Computed values

formula; space group; case; theory; magnetic moment of Cr at the site nearest the fault plane [μB]; magnetic moment of Cr far from the fault [μB]
TaSi2; P6_222; Ta-site Cr at a (0001) planar stacking fault (SF), with a shift of 1/6[2-1-10]; r2SCAN; 1.20; 1.51
TiN; Fm-3m; Cr dopant at an Ti lattice site, cation-plane coherent TB on (111),; r2SCAN; 1.72; 2.33
Ag; Fm-3m; substitutional Cr on the Ag site at the (111) intrinsic stacking fault; r2SCAN; 4.04; 4.04
AlNi; Pm-3m; chromium on a nickel site at an antiphase domain boundary lying on (110), with a shift of 1/2[1-11], after sliding sideways from the ideal structure; r2SCAN; 3.05; 2.94
Cu; Fm-3m; Cr on Cu's site at the intrinsic stacking fault on (111); r2SCAN; 3.41; 3.39
AlRu; Pm-3m; chromium on a ruthenium site at an antiphase domain boundary lying on (110), with a shift of 1/2[1-11], after sliding sideways from the ideal structure; r2SCAN; 2.87; 3.12